Within PBEsol ΔSCF on r2SCAN+rVV10 geometries, an O atom (in HO2; bonded to O, and to Hf of the surface) of reacted H2O2 (split into HO2 (on Hf) and H (on O)) on clean monoclinic HfO2(001) surface (θ = 0.95 nm⁻²) (remark: its lab check passed, but had no case like this; the surface is metastable, as it has a lower form; other products may be lower; less sure, as electrons probably drifted into a level that the hole pulls down) is found to have an O 1s core-level binding energy (CLBE, from the surface's pre-adsorption vacuum level, aligned to one measured peak) of 538.03 eV and a XPS chemical shift of O 1s from the substrate component of 1.85 eV.
Within transition-state theory with Eckart tunneling on ωB97M-V//ωB97X-D3(BJ), the gas-phase abstraction Pt(CH3)2(cod) + Br → Pt(CH2)(CH3)(cod) + HBr (cod: 1,5-cyclooctadiene) (remark: not checked against measurements) is found to have a log10 per-collision reaction probability (HPL, 100 °C) of -5.3, a log10 per-collision reaction probability (HPL, 200 °C) of -4.5, a log10 per-collision reaction probability (HPL, 300 °C) of -4.1 and a log10 per-collision reaction probability (HPL, 400 °C) of -3.8.
Within r2SCAN+rVV10, a surface Mo atom (bonded to H and 10 Mo, and to Si of the adsorbate; level with the adsorbate-free surface's top heavy atom; one of 2 alike) beside intact adsorbed SiH2(NMe2)2 on Mo(110) (clean surface) (θ = 0.89 nm⁻²) is found to have a Mo–H bond length of 1.82 Å, a d_min(Mo–Mo) of 2.69 Å, an upper end of the Mo–Mo bond-length range of 3.16 Å and a surface–adsorbate Mo–Si bond length of 2.54 Å.
A Sc substitutional on Hf (ScHf) in Hf1 O4 Si1 [I41/amd] (total magnetic moment 1 μB for q = 0 and 0 μB for q = -1) was studied in DD-r2SCAN + one-dimensional multiphonon theory with HSE06 coupling (remark: the same atoms are lower as another defect; from an extrapolated curve; near or past the s-wave limit, so it only shows fast capture; such values missed their lab check badly, and real capture can be far faster), where its direct NMP hole capture cross section, 300 K, charge state -1 equals 1.6e-12 cm².
The band of the Si-O stretch of O bonded to Mo and Si (mixed with the Mo-O stretch of O bonded to Mo and Si; one mode per cell) at the reacting site after the step O-H* + MoO2Cl2 → O-MoO2Cl* + HCl on Si(100)-(2×1):H,OH (one of each per dimer, OH at the same end of every dimer in a row) (cell area 1.2 nm²) was studied in DFT (PBEsol) (remark: the product may have lower forms), where its harmonic frequency equals 848 cm-1.
The Zn–Cl complex (ZnGa–ClO) in monoclinic Ga2O3 (charge +1, spin 1/2, on the Ga site with 4 O at a mean 1.84 Å and the O site with 3 Ga at a mean 1.91 Å, about C1 symmetry, nucleus: Cl with 1 Zn at 2.31 Å and 2 Ga at 2.35 to 2.37 Å, part of the defect, 3.18 Å from the atom with the most spin) was studied in DD-PBE0 on HSE06 geometries (remark: the isotropic part lacks core polarization), where its isotropic hyperfine parameter A_iso of chlorine-35 equals -0.46 MHz and its b(³⁵Cl) (with A∥ = a + 2b) equals 1.03 MHz.
Within transition-state theory on r2SCAN+rVV10, the reaction N-H* + AlMe2(OiPr) → N-AlMe(OiPr)* + CH4 (first ligand exchange) on TiN(111), with a full layer of NH in the places of the next N (0.93 nm² cell) (remark: this method missed its lab check on barriers) is found to have a base-10 logarithm of the rate constant (s⁻¹) at 100 °C, with the adsorbed state as the initial state of 2.7, a base-10 logarithm of the rate constant (s⁻¹) at 200 °C, with the adsorbed state as the initial state of 4.8, a base-10 logarithm of the rate constant (s⁻¹) at 300 °C, with the adsorbed state as the initial state of 6.1 and a base-10 logarithm of the rate constant (s⁻¹) at 400 °C, with the adsorbed state as the initial state of 7.1.
antipolar orthorhombic Pbca ZrO2 with cation fractions of 3.12% magnesium and 6.25% tantalum (cell and ions relaxed to zero stress, single Zr29Ta2MgO64 SQS cell) was studied in DFT (PBEsol) (remark: not checked against measurements), where its relative energy with respect to the ferroelectric Pca2_1 phase equals -10.8 meV per formula unit.
Within HSE06 hybrid DFT, a Be substitutional on Ge (BeGe) in quartz-type GeO2 is found to have a full width at half maximum of the emission band at 300 K for electron capture at charge -1 of 0.75 eV.
Within r2SCAN+rVV10//rev-vdW-DF2, the decomposition of IrCl(CO)3* to IrCl(CO)2* + CO* on H-covered Al/Ir-terminated IrAl(110) at 7.8 H/nm² (surface cell area 1.02 nm²) (remark: the same calculation in rev-vdW-DF2 missed its lab check on clean surfaces' barriers; a bond is so stretched that an adsorbate may be little more than its pieces; an adsorbed state may be short-lived; the layer rearranges into a higher form than its reference, and a lower one may exist; further bonds break past the saddle) is found to have an E_a from the adsorbed reactant of 0.54 eV.
amorphous Pd80Si20 with one Pd atom replaced by Ti (averaged over sites) was studied in RPBE on r2SCAN geometries (remark: not checked against measurements; a learned potential made the glass), where its substitution energy relative to bulk Ti and bulk Pd equals -0.84 eV.
Within HSE06 on r2SCAN geometries, an O atom (bonded to 2 In and 1 Ga; to 2 In, 1 Ga and 1 Zn without the defect; 3.21 Å from the defect) at an O vacancy (charge +2; the missing O was bonded to 2 Ga and 1 Zn; nearest metals Ga at 2.2 Å, Zn at 2.5 Å, Ga at 2.9 Å, Ga at 3.0 Å and Ga at 3.2 Å) in amorphous multicomponent oxide with In, Ga and Zn cations in a mole ratio of 1:4:1 (remark: such values missed their lab check; a learned potential made the glass; includes a lasting rearrangement of the glass) is found to have a ¹⁷O quadrupole coupling C_Q (eQV_zz/h) of 4.00 MHz.
Within DFT (PBEsol), the band of the rock of CH3 bonded to Si (the highest in wavenumber of 3 such; 3 modes per cell) at the reacting site before the step O-SiMe3* + InMe3 → O-InMe2* + SiMe4 (earlier: SiMe3(NMe2) binds at O-H and loses NMe2 as HNMe2) on α-cristobalite SiO2(101) surface with 4.9 single silanol groups per nm² (cell area 1.6 nm²) (remark: not checked against measurements) is found to have an infrared intensity I_⊥ (per cell, field perpendicular to the surface plane) of 48 km/mol.
The reaction Si-C + HBr → Si-Br + H-C of one molecule with one Si-C bond in CH2-bridged OSG (SiCOH) with CH2 at 25% of the bridging sites (modeled as Si32C16O48H32) (one site picked for a low-lying TS, d(Si–C) = 1.87 Å, attacked Si bound to 2 O + 2 C, leaving C to 2 H + 2 Si, ∠Si–C–X = 108°, 108°, 120°) was studied in transition-state theory on r2SCAN+rVV10 (remark: not checked against measurements; the glass is a bond-switching model; may be several orders of magnitude too high; rough, as the saddle's unstable mode wasn't resolved; no tunnelling or back reaction), where its intrinsic rate constant at 25 °C with the molecule in place at the bond (log10 of the value in s⁻¹) equals -7.6 and its log10 per-bond rate (s⁻¹, equilibrated with 1 bar of gas, 25 °C) equals -12.8.
Within r2SCAN-D4/SMD//B3LYP-D4, the aqueous cleavage of the Si-O bond of Si(OSiH3)(OH)F-OSiH3 (a cluster model of SiO2) by HF2⁻ with NH4⁺ (3 further explicit waters, etchant at 1 mol/L, its parts already together, associative path) (remark: this method missed its lab check; in ωB97M-V/SMD it lies below a neighboring minimum, so is no barrier from that side; the vibrations don't confirm a saddle) is found to have a Gibbs free energy of the second transition state (H transfer) relative to the separated reactants at 25 °C of 23.9 kJ/mol.
Within LC-ωPBE-D3(BJ)/SMD//B3LYP-D4, the aqueous cleavage of the Si-C bond of Si(OH)3-CH2Si(OH)3 (a cluster model of SiC or SiCO) by acid hydrolysis with H3O⁺ (3 further explicit waters, etchant at 1 mol/L, dissociative path) (remark: this method missed its lab check; the change with temperature is unreliable; probably too high, as the hydronium must stay beside the bond) is found to have a lg(k/s⁻¹) per bond from Eyring theory at 80 °C and c(etchant) = 1 mol/L of -13.4 and a lg(k/s⁻¹) per bond from Eyring theory at 160 °C and c(etchant) = 1 mol/L of -10.5.
Within RPBE ΔSCF on r2SCAN+rVV10 geometries, a surface Ru atom (bonded to H and 9 Ru, and to C of the adsorbate; level with the adsorbate-free surface's top heavy atom; one of 2 alike) beside intact adsorbed Hf(MeCp)2Me(OMe) on Ru(0001) (clean surface) (θ = 0.63 nm⁻²) (remark: its lab check passed, but had no case like this; partly dissociated, with a bond stretched by over 18%; at best metastable, as a reacted form is lower) is found to have a Ru 3d5/2 BE (vs. E_F, one-point calibration to experiment) of 279.69 eV and a XPS chemical shift of Ru 3d5/2 from the substrate component of -0.30 eV.
A Ga atom (bonded to 4 O; to 5 O without the defect; 2.24 Å from the defect) at an O vacancy (charge +2; the missing O was bonded to 2 Ga and 2 Zn; nearest metals Zn at 2.1 Å, Ga at 2.2 Å, Ga at 2.5 Å, Zn at 2.6 Å and Zn at 3.1 Å) in amorphous Ga-Zn oxide (Ga:Zn = 1:2) was studied in r2SCAN meta-GGA (remark: such values missed their lab check; a learned potential made the glass; includes a lasting rearrangement of the glass), where its gallium-71 quadrupolar coupling C_Q equals 21.7 MHz and its asymmetry parameter of the nuclear quadrupole interaction equals 0.85.
Within r2SCAN+rVV10 on rescaled rev-vdW-DF2 geometries, subsurface interstitial O under the Sc-terminated ScSi(010) surface (axes c < a < b, the most weakly bound atom of an adsorbed layer of 5.2 O atoms/nm² (3 per cell), with the others left on the surface, most stable site 2.15 to 4.3 Å deep) (remark: the same calculation in rev-vdW-DF2 missed its lab check on pure metals; metastable, as a structure with a displaced host atom lies lower) is found to have an energy relative to adsorbed O of 0.42 eV.
interstitially incorporated Rh in amorphous Zr2Al2O7 (ground-state site in each structural model, averaged over models) was studied in r2SCAN meta-GGA (remark: not checked against measurements; a learned potential made the glass), where its transition level ε(3+/2+) measured from the VBM equals 1.34 eV, its transition level ε(2+/+) measured from the VBM equals 1.73 eV and its transition level ε(+/−) measured from the VBM equals 2.91 eV.
Within r2SCAN on HSE06 geometries, the Mg–Cl complex (MgSi–ClC) in 4H-SiC [P63mc] (4H polytype, charge 0, spin 1/2, on the hexagonal site of C and the quasi-cubic site of Si, about C1 symmetry, nucleus: Cl with 3 Si at 2.21 to 2.47 Å and 1 Mg at 2.32 Å, part of the defect, 2.47 Å from the atom with the most spin) is found to have a local spin population from Voronoi analysis of 0.020 electrons.
the gas-phase dissociative electron attachment e⁻ + YCl2(NHtBu) → YCl(NHtBu) + Cl⁻ was studied in CCSD(T)//ωB97X-D3(BJ) (remark: not checked against measurements), where its E_th (thermochemical, 0 K) equals 1.86 eV.
Within PBEsol on HSE06 geometries, the vacancy–Mg complex (VC–MgC) in cubic diamond (C) (charge -2, spin 1, about D3d symmetry, nucleus: Mg with 6 C at 2.06 to 2.07 Å, part of the defect, 2.06 Å from the atom with the most spin) (remark: the isotropic part lacks core polarization) is found to have an A_iso(²⁵Mg) of 4.69 MHz and a ²⁵Mg axial hyperfine parameter b (A∥ = a + 2b) of -0.17 MHz.
the reaction Rh(acac)(cod)* → Rh(cod)* + acac* on Rh(111) precovered with 7.6 O per nm² (1.57 nm² cell, acac: acetylacetonate, cod: 1,5-cyclooctadiene) was studied in harmonic transition-state theory on optB88-vdW//rev-vdW-DF2 (remark: the same calculation in rev-vdW-DF2 missed its lab check on clean surfaces' barriers; the layer rearranges into a higher form than its reference, and a lower one may exist; the layer has a lower arrangement that the search missed; the search may have missed a lower arrangement of the layer; may be too fast, as any rise to the separated fragments isn't counted), where its log10 of the forward rate constant in s⁻¹ at 200 °C equals 2.3, its log10 of the forward rate constant in s⁻¹ at 300 °C equals 4.2 and its log10 of the forward rate constant in s⁻¹ at 400 °C equals 5.6.